Computed values

compound	case	theory	remark	quadrupole coupling eQVzz/h of ²⁷Al [MHz]	net spin on the atom (in its Voronoi cell) [electrons]
sapphire (Al2O3)	gallium replacing aluminum complexed with gallium replacing aluminum, charge +1, spin 1/2, about C1 symmetry, nucleus: Al with 6 O at 1.84 to 1.96 Å, 1.91 Å from the atom with the most spin	PBEsol on HSE06 geometries	-	-2.13	-0.003
wurtzite AlN	carbon replacing nitrogen complexed with lithium replacing aluminum, charge 0, spin 1/2, about Cs symmetry, nucleus: Al with 3 N at 1.87 to 1.89 Å and 1 C at 2.21 Å, 2.21 Å from the atom with the most spin, mean of 2 alike	r2SCAN on HSE06 geometries	this charge is never the stable one	12.5	0.049